Calculated properties

EuDy2S4 [Pnma] was studied in r2SCAN meta-GGA, where its electric field gradient (EFG) V_zz at europium nuclei equals -2.12 ×10²¹ V/m², its asymmetry parameter of the electric field gradient at Eu equals 0.40, its magnitude of the Eu quadrupole coupling constant equals 46.3 MHz and its maximum europium nuclear quadrupole resonance (NQR) frequency equals 13.5 MHz.
Au6AlSn [C2/m] was studied in r2SCAN meta-GGA, where its electric field gradient (EFG) V_zz at aluminum nuclei equals -3.84 ×10²¹ V/m², its asymmetry parameter of the electric field gradient at Al equals 0.26, its magnitude of the Al quadrupole coupling constant equals 13.6 MHz, its maximum aluminum nuclear quadrupole resonance (NQR) frequency equals 4.03 MHz, its electric field gradient (EFG) V_zz at tin nuclei equals -8.15 ×10²¹ V/m² and its asymmetry parameter of the electric field gradient at Sn equals 0.11.
Within r²SCAN+rVV10, CsMgPO4·6H2O [P63mc] is found to have an electric field gradient (EFG) V_zz at cesium nuclei of 2.56 ×10²¹ V/m², an asymmetry parameter of the electric field gradient at Cs of 0.00, a magnitude of the Cs quadrupole coupling constant of 0.212 MHz, a maximum cesium nuclear quadrupole resonance (NQR) frequency of 0.046 MHz, an electric field gradient (EFG) V_zz at magnesium nuclei of 0.139 ×10²¹ V/m² and an asymmetry parameter of the electric field gradient at Mg of 0.00.
Within r²SCAN+U+rVV10, FrCrBr3 [C2/m] is found to have an electric field gradient (EFG) V_zz at francium nuclei of 9.27 ×10²¹ V/m² and an asymmetry parameter of the electric field gradient at Fr of 0.10.
Within r2SCAN meta-GGA, YCuAsO [P4/nmm] is found to have an electric field gradient (EFG) V_zz at arsenic nuclei of -6.66 ×10²¹ V/m², an asymmetry parameter of the electric field gradient at As of 0.00, a magnitude of the As quadrupole coupling constant of 50.0 MHz, a maximum arsenic nuclear quadrupole resonance (NQR) frequency of 25.0 MHz, an electric field gradient (EFG) V_zz at oxygen nuclei of 1.31 ×10²¹ V/m² and an asymmetry parameter of the electric field gradient at O of 0.00.
RbLiPu2S4 [Cmcm] was studied in r2SCAN meta-GGA, where its electric field gradient (EFG) V_zz at rubidium nuclei equals -1.84 ×10²¹ V/m², its asymmetry parameter of the electric field gradient at Rb equals 0.20, its magnitude of the Rb quadrupole coupling constant equals 5.94 MHz, its maximum rubidium nuclear quadrupole resonance (NQR) frequency equals 2.99 MHz, its electric field gradient (EFG) V_zz at lithium nuclei equals -0.064 ×10²¹ V/m² and its asymmetry parameter of the electric field gradient at Li equals 0.12.
Within r2SCAN meta-GGA, Sr3Rh4Cu2 [C2/m] is found to have an electric field gradient (EFG) V_zz at copper nuclei of 3.87 ×10²¹ V/m², an asymmetry parameter of the electric field gradient at Cu of 0.66, a magnitude of the Cu quadrupole coupling constant of 20.6 MHz and a maximum copper nuclear quadrupole resonance (NQR) frequency of 11.0 MHz.
Within r²SCAN+rVV10, RbInAl2I8 [P-3] is found to have an electric field gradient (EFG) V_zz at rubidium nuclei of 0.21 ×10²¹ V/m², an asymmetry parameter of the electric field gradient at Rb of 0.00, a magnitude of the Rb quadrupole coupling constant of 0.679 MHz, a maximum rubidium nuclear quadrupole resonance (NQR) frequency of 0.340 MHz, an electric field gradient (EFG) V_zz at indium nuclei of -1.94 ×10²¹ V/m² and an asymmetry parameter of the electric field gradient at In of 0.00.
KNa2IrCl6 [R3] was studied in r²SCAN+rVV10, where its electric field gradient (EFG) V_zz at potassium nuclei equals 0.30 ×10²¹ V/m², its asymmetry parameter of the electric field gradient at K equals 0.00, its magnitude of the K quadrupole coupling constant equals 0.443 MHz and its maximum potassium nuclear quadrupole resonance (NQR) frequency equals 0.221 MHz.
Within r²SCAN+rVV10, K4Y3BiSe8 [R-3m] is found to have an electric field gradient (EFG) V_zz at yttrium nuclei of 1.23 ×10²¹ V/m², an asymmetry parameter of the electric field gradient at Y of 0.18, an electric field gradient (EFG) V_zz at bismuth nuclei of -5.53 ×10²¹ V/m², an asymmetry parameter of the electric field gradient at Bi of 0.00, a magnitude of the Bi quadrupole coupling constant of 56.4 MHz and a maximum bismuth nuclear quadrupole resonance (NQR) frequency of 9.40 MHz.
K2NaInCl6 [P21/c] was studied in r²SCAN+rVV10, where its electric field gradient (EFG) V_zz at potassium nuclei equals -0.69 ×10²¹ V/m², its asymmetry parameter of the electric field gradient at K equals 0.16, its magnitude of the K quadrupole coupling constant equals 1.00 MHz, its maximum potassium nuclear quadrupole resonance (NQR) frequency equals 0.504 MHz, its electric field gradient (EFG) V_zz at sodium nuclei equals 0.138 ×10²¹ V/m² and its asymmetry parameter of the electric field gradient at Na equals 0.85.
C8H16N2O8S2 [P21/c] was studied in r²SCAN+rVV10, where its electric field gradient (EFG) V_zz at nitrogen nuclei equals -2.10 ×10²¹ V/m², its asymmetry parameter of the electric field gradient at N equals 0.86, its magnitude of the N quadrupole coupling constant equals 1.04 MHz, its maximum nitrogen nuclear quadrupole resonance (NQR) frequency equals 1.00 MHz, its electric field gradient (EFG) V_zz at sulfur nuclei equals 4.63 ×10²¹ V/m² and its asymmetry parameter of the electric field gradient at S equals 0.19.